Simulation summary

| Crystal | Symmetry | Functional | Result |
|---|---|---|---|
| C6H24N4O8 | P-1, #2 | r2SCAN+rVV10 | distance to the next valence band 0.95 eV |
| anhydrite III (calcium sulphate) | P6_422, #181 | r2SCAN meta-GGA | mean Bader charge (Ca) 1.70 e; mean Bader charge (S) 4.10 e; mean Bader charge (O) -1.45 e |
| Li2VO(SO4)2 | I4cm, #108 | r2SCAN+U | largest spin moment within a sphere 0.72 μB; mean spin splitting in the top 1 eV of filled states 0.000 eV; mean spin splitting in the bottom 1 eV of empty states 0.00 eV |
| beta-PbO2 | P42/mnm | r2SCAN meta-GGA | states at the Fermi level 0.043 per eV per atom |
| Ti2Pd2In | P4/mbm, #127 | r2SCAN meta-GGA | reflectance (450 nm) 55 %; reflectance (550 nm) 58 %; reflectance (633 nm) 60 %; reflectance (650 nm) 60 % |
| Rb2LiAuH4 | Fddd, #70 | r2SCAN shifted to the HSE06 gap | refractive index at 589 nm (along a) 2.13; refractive index at 589 nm (along b) 1.98; refractive index at 589 nm (along c) 1.93 |
| Gd3AgO6 | P-1, #2 | r2SCAN meta-GGA | hole mass (at 2° from the normal to the ac plane) 0.99 m_e; hole mass (at 10° from the normal to the bc plane) 6.1 m_e; hole mass (at 10° from c) 22 m_e |
| SrGa3Sn | Imm2, #44 | r2SCAN meta-GGA | field gradient Vzz (Sr) -1.47 ×10²¹ V/m²; field gradient's asymmetry (Sr) 0.09; quadrupole coupling size (Sr) 10.8 MHz; highest NQR line (Sr) 1.80 MHz; field gradient Vzz (Sn) 3.23 ×10²¹ V/m²; field gradient's asymmetry (Sn) 0.14 |
| YTiP2 | R-3m, #166 | r2SCAN meta-GGA | field gradient Vzz (P) -0.26 ×10²¹ V/m²; field gradient's asymmetry (P) 0.00 |
| FrTaN2 | I-42d, #122 | r2SCAN meta-GGA | mean Bader charge (Fr) 0.81 e; mean Bader charge (Ta) 2.49 e; mean Bader charge (N) -1.65 e |
| Ca3Mn2O6 | I4/mmm, #139 | r2SCAN+U | electrons per atom (filled shells, Mn 3d) 5.0; band centre from the valence band top (filled shells, Mn 3d) -3.93 eV; electrons per atom (filled shells, O 2p) 5.2; band centre from the valence band top (filled shells, O 2p) -3.09 eV |
| Ca2YIrO6 | P21/c | r2SCAN meta-GGA | states at the Fermi level 0.28 per eV per atom |
| Ti5Ni4Ir | P4/mmm | r2SCAN meta-GGA | volume 13.8 Å³ per atom |
| Cs3TcH8 | I-42m, #121 | r2SCAN meta-GGA | elastic constant (C11) 41.8 GPa; elastic constant (C12) 8.8 GPa; elastic constant (C13) 15.3 GPa; elastic constant (C33) 33.1 GPa; elastic constant (C44) 9.6 GPa; elastic constant (C66) 3.9 GPa |
| BaSr2Zn4 | Immm, #71 | r2SCAN meta-GGA | reflectance (450 nm) 60 %; reflectance (550 nm) 67 %; reflectance (633 nm) 72 %; reflectance (650 nm) 72 % |
| CaYIO6 | P-31c | r2SCAN meta-GGA | formation energy -2.06 eV per atom |